amorphous InGaZnO$_4$ with a low mass density of 5.24 g cm⁻³, O atom (bonded to 2 In and 2 Zn; 3.77 Å from the defect) at interstitial H (charge -1; as a hydroxyl; nearest metals Ga at 2.4 Å, Zn at 2.5 Å, Ga at 3.1 Å, Ga at 3.6 Å and Zn at 3.6 Å) / DFT-r2SCAN (remark: not checked against measurements; a learned potential made the glass; it may ionize in a larger cell; metals trap two of the electrons, and in HSE06 such forms are almost never as stable as charge +1; includes a lasting rearrangement of the glass; without the cell's charged background, about 0.2 eV higher per unit of positive charge; with the core hole its sign may differ) / O 1s XPS binding energy shift (initial-state approximation) referenced to the mean of all O sites in the defect-free film -0.25 eV / O 1s binding energy shift in the initial-state approximation, relative to the same atom without the defect -0.43 eV